DFT results

| compound | space group | functional | result |
|---|---|---|---|
| LaAu6Al4 | P-6m2 | r2SCAN meta-GGA | bare Drude plasma energy 5.05 eV; minimum unscreened plasma energy over polarizations 4.70 eV; lowest plasmon energy 11.88 eV; −ε1/ε2 at 633 nm 0.46; solar-weighted absorptance of an optically thick sample 34 %; visible light transmittance of a 10 nm film 24 % |
| Sc4Ru2ZnSn | R-3m | r2SCAN meta-GGA | bare Drude plasma energy 3.61 eV; minimum unscreened plasma energy over polarizations 3.54 eV; lowest plasmon energy 13.53 eV; solar-weighted absorptance of an optically thick sample 46 %; visible light transmittance of a 10 nm film 28 %; hyperbolic window width 0.00 eV |
| Sc3IrZn2 | Cmmm | r2SCAN meta-GGA | bare Drude plasma energy 3.99 eV; minimum unscreened plasma energy over polarizations 3.36 eV; lowest plasmon energy 13.47 eV; −ε1/ε2 at 633 nm 0.09; solar-weighted absorptance of an optically thick sample 46 %; visible light transmittance of a 10 nm film 31 % |
| Li2RhGa | F-43m | r2SCAN meta-GGA | bare Drude plasma energy 6.68 eV; lowest plasmon energy 5.59 eV; −ε1/ε2 at 633 nm 0.76; solar-weighted absorptance of an optically thick sample 28 %; visible light transmittance of a 10 nm film 32 %; average imaginary part of the interband relative permittivity (800–2500 nm) 28 |